Y4AlAs5 [I4/m] / PET-OMAD-S (machine-learned potential) / lowest ω_opt(Γ) (< 0 if imaginary): -90.04 cm⁻¹
Ti4FeRh [P4/mmm] / MS-PBEl / electronic DOS in a window of about ±0.2 eV centered on the Fermi energy: 0.777 states/eV per atom
Nb5Mo3 [P4/mmm], at 20 gigapascals / DFT-PBEsol / cell volume per atom: 15.3 A^3/atom
Ti6Sn2As [P-62m] / PET-MAD-S 1.6 (machine-learned potential) / G_H: 38.54 GPa / Hill Young's modulus E_H: 103.9 GPa / elastic stiffness constant C11: 174.0 GPa / elastic stiffness constant C12: 77.71 GPa / elastic stiffness constant C13: 105.0 GPa / elastic stiffness constant C33: 116.6 GPa
HfNi6Ge6 [P6/mmm], (0001) plane strained biaxially by +1.5% / PBEsol+SOC / electronic DOS in a window of about ±0.4 eV centered on the Fermi energy: 0.585 states/eV per atom
ZnMn2TiO6 [R3] / PET-OMat-S (machine-learned potential) / elastic stiffness constant C44: 43.51 GPa / isotropic Poisson ratio (VRH): 0.306 / longitudinal acoustic velocity (polycrystalline average): 6.718 km/s / transverse acoustic velocity v_T in polycrystalline form: 3.552 km/s / elastic Debye temperature θ_D: 535.1 K
MgZrAg [P4/nmm] / DFT-PBEsol / cell volume per atom: 19.9 A^3/atom
CdAl2O4 [P21/m], +2% biaxial strain in the (001) plane / DFT (r2SCAN) (remark: doubtful) / m_h* (harmonic average over directions): 1.931 m_0 / ΔE vs. the undeformed cell: 6.600 meV atom⁻¹
TiCoCu [I4mm], at 7.5 GPa / DFT-PBEsol / a-axis lattice constant: 2.993 Å / lattice constant c: 7.919 Å / density: 7.975 g/cm3 / mean nearest-neighbour distance: 2.457 Å
ordered Mg1.5Zn0.25Cd0.25RhSi [Cm] / DFT-PBEsol / formation energy: -0.54 eV per atom
Ba2GaO3Br [P4/nmm] / hybrid DFT (HSE06) / calculated bandgap energy: 3.32 eV
In4Al3P4Sb3 [R3m] / OFR2 (remark: doubtful: it includes the strain energy of another functional's geometry) / formation energy: -0.27 eV per atom
Ba3Zr2O7 [I4/mmm] / DFT-PBEsol / electron effective mass m*: 0.51 m_0
Ba2AlO3Br [P4/nmm] / DFT-PBEsol / static dielectric constant ε_0: 13.3
VCu [P4/mmm], using the VNi cell parameters / r2SCAN+SOC / electronic DOS in a window of about ±0.2 eV centered on the Fermi energy: 1.008 states/eV per atom
CdAlSbS [R3m] / PET-OMat-S (machine-learned potential) / lowest ω_opt(Γ) (< 0 if imaginary): 44.26 cm⁻¹